Calculated properties

With DFT (PBEsol), we obtain for Ba2AgIn2 in C2/m (remark: without LO-TO splitting) a highest Γ-point phonon frequency of 148 cm-1. Calculations on Hf3Ir2CuAl3 in P-62m, hexagonal with DFT (PBEsol) (remark: without LO-TO splitting) yield a highest Γ-point phonon frequency of 308 cm-1. Calculations on ZrAuZn2 in Fm-3m with DFT (PBEsol) (remark: without LO-TO splitting) yield a highest Γ-point phonon frequency of 215 cm-1. With SevenNet-l3i5 (machine-learned potential), we obtain for PdNi2Si4 in R-3m, rhombohedral (remark: without LO-TO splitting) a highest Γ-point phonon frequency of 357 cm-1. With MACE-MPA-0 (machine-learned potential), we obtain for Mo2N3 in Cm, monoclinic (remark: without LO-TO splitting) a highest Γ-point phonon frequency of 642 cm-1. Calculations on Pd4P in I4_1/a, tetragonal with DFT (PBEsol) (remark: without LO-TO splitting) yield a highest Γ-point phonon frequency of 352 cm-1. With DFT (PBEsol), we obtain for In3GaAsSb3 in R3m, rhombohedral (remark: without LO-TO splitting) a highest Γ-point phonon frequency of 206 cm-1. Calculations on Au2Sn3 in P63/mmc with PET-MAD-S 1.6 (machine-learned potential) (remark: without LO-TO splitting) yield a highest Γ-point phonon frequency of 139 cm-1.